| Compound | Space group | Functional | Calculated E_gap [eV] |
|---|---|---|---|
| Cu₂ZnO₄ | No. 141 | DFT (PBE) | 0.3 |